Simulation summary

[PET-OMat-S (machine-learned potential)] Pd2Cu3 [R-3m, #166], (10-11) face, t_film = 9.3 Å: surface energy = 1.53 J m⁻²
[PET-OMAD-S (machine-learned potential)] LaLuB12 [Fm-3m, #225]: frequency of the highest optical mode at Γ in the computed cell = 1291 1/cm
[RPBE+D3] β-Ge3N4 [P63/m, #176], (0001) face, t_film = 7.7 Å: electron affinity = 4.90 eV
[rSCAN] In3AsSb2 [Imm2, #44], (010) face, t_film = 13.5 Å: ionization potential = 4.86 eV